Simulation summary

VASP (PBE, initial state) predicts that the dimerized surface of H2N–Si–Si–Cl units strained by +1.5% has a N 1s BE shift of -0.36 eV.